DFT results

Crystal & Symmetry & Case & Method & Result \\
\hline
LaH(CN2) & P21/m & - & r2SCAN+rVV10 & calculated minimum direct band gap 3.51 eV \\
tolbachite (copper(II) chloride) & - & - & r2SCAN+rVV10 & calculated minimum direct band gap 1.21 eV \\
Lu₂Cr₃O₁₂ & R32 & nonmagnetic calculation & r2SCAN+U & calculated minimum direct band gap 2.81 eV \\
BiHgO₂Cl & P4/nmm & - & HSE06 & calculated minimum direct band gap 3.03 eV \\
LuBiO₂Cl₂ & Amm2 & - & HSE06 & calculated minimum direct band gap 4.44 eV \\
BiSbI₂ & C2/m & - & HSE06 & calculated minimum direct band gap 1.34 eV \\
sodium yttrium oxide (NaYO₂) & P3m1 & - & r2SCAN+rVV10 & calculated minimum direct band gap 4.73 eV \\
Ba₂AcNbO₆ & P2₁/c & - & HSE06 & calculated minimum direct band gap 4.74 eV \\
YCuZnAs2 & P3m1 & - & HSE06 & calculated minimum direct band gap 1.19 eV \\
rubidium ferrite (RbFeO₂) & R-3m & - & r2SCAN+U & calculated minimum direct band gap 2.07 eV \\
Cr3O4 & I41/amd & - & r2SCAN+U & calculated minimum direct band gap 1.61 eV \\
K₂AgBi & Cmcm & - & HSEsol & calculated minimum direct band gap 1.57 eV; theoretical density 4.69 g/cc; ΔE vs. competing phases -23 meV/atom \\
boron suboxide (B₆O) & R-3m & - & HSE06 & calculated minimum direct band gap 2.82 eV \\
BaFe₄O₇ & Pmmn & - & r2SCAN+U & calculated minimum direct band gap 2.47 eV \\
Sr2PdH4 & Pnma & - & r2SCANh & calculated minimum direct band gap 2.80 eV; theoretical density 4.70 g/cc; ΔE vs. competing phases -18 meV/atom \\
BaFe₂O₂S₂ & C2/m & - & HSE06 & calculated minimum direct band gap 3.01 eV \\